CuF2O2Rb3 [Pmma]; r2SCAN+rVV10; magnetic moment: 0.0 μB per atom
Li2NiSi2 [I41/amd]; HSE06 hybrid DFT; magnetic moment: 0.0 μB per atom
AlGaSiY [Cmcm]; r2SCAN meta-GGA; magnetic moment: 0.0 μB per atom
Ga8Ge2O15 [C2/m]; r2SCAN meta-GGA; magnetic moment: 0.0 μB per atom
CsCo4Te4 [C2/m]; r2SCAN meta-GGA; magnetic moment: 0.0 μB per atom
CaCdSb2Yb [Cmc2_1]; r2SCAN+rVV10; magnetic moment: 0.0 μB per atom
IrLiSnZr [F-43m]; r2SCANh; magnetic moment: 0.0 μB per atom
Fe5O8 [Cmc2_1]; r2SCAN meta-GGA; magnetic moment: 0.0 μB per atom